Calculated properties

According to r2SCAN, bcc Mo symmetric tilt Σ9 (114)/[1-10] GB with Ge solute (one segregated atom for every 0.84 nm² of boundary) (remark: only its sign was checked against measurements) has a Rice-Wang strengthening energy per solute atom (positive = strengthening, negative = embrittling), solute in its most stable site on either fracture surface of -1.20 eV and a ΔW_sep (solute at its lowest-energy fracture-surface site) of -0.23 J m-2.
At the r2SCAN+rVV10 level, lone antimony atom on a free-standing one-layer 1H-WSe₂ membrane with a top-side Se vacancy dimer (relaxed adsorption geometry, approach from above, periodic sheet of 79 atoms) shows an E_HOMO − E_vac (atom side) of -5.33 eV and a LUMO level, with the atom-side vacuum level as zero of -5.06 eV.
At the ωB97X-D3(BJ) level, the gas-phase reaction WCl5 + Si(OCH3)(OSiH3)3 → W(OSi(OSiH3)3)Cl4 + CH3Cl (second reactant: a molecular model of a methoxy group; surface modeled: silica) shows a d(W-Cl) for the reacting bond of reactant 1 of 2.30 angstrom, a first-reactant Mayer bond order for the W–Cl bond that undergoes reaction of 1.10, a W Hirshfeld charge (first reactant) of 0.51 e, a C–O interatomic distance for the bond undergoing reaction in the second reactant of 1.42 angstrom, a BO_Mayer(C–O) of the reacting bond in reactant 2 of 0.87 and a carbon partial charge in reactant 2 (Hirshfeld scheme) of -0.02 e.
According to r2SCAN, a Ga atom (neighbours O at 1.87, 1.92 and 1.94 Å; nearest metal Ga at 2.88 Å; 1.91 Å from the defect) with the most spin in its sphere at an O vacancy (charge +1; the missing O was bonded to 2 Ga; nearest metals Ga at 1.7 Å, Ga at 1.9 Å, Ga at 3.0 Å, Ga at 3.5 Å and Ga at 3.6 Å) in amorphous form of Ga₂O₃ (remark: a learned potential made the glass; this form is never the stable one in HSE06) has a s-orbital spin population in the atom's PAW sphere of 0.152 electrons, a spin-up minus spin-down p occupancy of the atom's PAW sphere of 0.120 electrons and an atomic d spin population ρ_d within the PAW radius of 0.001 electrons.